DFT results

Within DFT (LDA), substitutional Ge on the Ga site in rhombohedral GaAl₃O₆ in R3 (substitution level 1/4) is found to have a lattice constant a of 4.806 Å, a c of 13.02 Å, a mean distance between the dopant and its 6 nearest neighbours of 2.060 Å and a per-atom volume change ΔV/V_0 of 1.153 %.